DFT results

PET-MAD-S 1.6 (machine-learned potential) predicts that Nb8V (I4/mmm) (-2.4% [001] uniaxial strain) has a volume of 17.6 Å3/atom. CAM-B3LYP predicts that CdSnZn2Te4 (I-4) ((001)-plane biaxial strain: +1.5%) has a calculated band-gap energy of 3.06 eV. r²SCAN gives TaNb3AsP3 (Cm) (at 20 GPa) a calculated band-gap energy of 0.00 eV. r²SCAN gives RbKAgAs (P21/m) a volume of 31.4 Å3/atom. HSE gives Hf6NiPt (Pm-3) (fixed Nb6NiPt cell) a calculated band-gap energy of 0.00 eV. LDA predicts that SrPdAs (P-6m2) (remark: doubtful: the average over energy may be far from the value at the Fermi level itself, and can even change the other way) has an electronic density of states near the Fermi level (within about 0.2 eV) of 0.510 states/eV per atom. PET-OMat-S (machine-learned potential) gives LaRuPbSi (P21/m) (+2% strain along the [010] axis, no transverse cell relaxation) a strain energy per atom of 4.029 meV per atom and an applied uniaxial stress (σ > 0 for tension) of 2.749 GPa. WC gives NaYIn2Br6 (R3) (remark: doubtful: it includes the strain energy of another functional's geometry) an E_form of -1.43 eV/atom. HSE gives Ba2Zn2Se3S (P1) an E_form of -1.49 eV/atom. GGA-PBEsol gives Zr3Ti2VCu2 (C2) (on the lattice of Zr3Ti2VPd2) a total magnetic moment per atom of 0.05 μB/atom. SevenNet-0+D3(BJ) (machine-learned potential) predicts that Pb2AlNbO6 (Fm-3m) (-1.2% [110] uniaxial strain) has a volume of 12.2 Å3/atom. r²SCAN+D3(BJ) gives PtPdSe3S (P1) an energy per atom referenced to the Cm atomic arrangement of -0.224 meV per atom.